Calculated properties

formula, space group, functional, result
Rh2IrZnAl2, P-3m1, GGA-PBEsol, 300 K nanowire resistivity for a square cross section 8 nm on a side 18.3 uOhm cm
hexagonal RaSn3, #194, r²SCAN, formation enthalpy -0.43 eV per atom